Calculated properties

crystal; space group; case; method; result
tetragonal Mg₂TlRbF₆; P4/mmm; -; DFT-PBE; calculated band gap 4.8 eV
MoWSe₄; -; sheet; HSE06@PBE; calculated band gap 2.0 eV
fluorite-type SiO₂; Fm3̄m; -; rVV10; energy relative to the P41212 structure 1208 meV/atom
orthorhombic ZnCdAs₄; F222; -; PET-OMat-S (machine-learned potential); lowest optical phonon at the zone centre (negative if imaginary) 44.06 cm⁻¹